r²SCAN+rVV10 run on KSrBi (space group Pnma) finished: elastic constant C44 = 11.9 GPa, elastic constant C55 = 12.2 GPa, elastic constant C66 = 13.3 GPa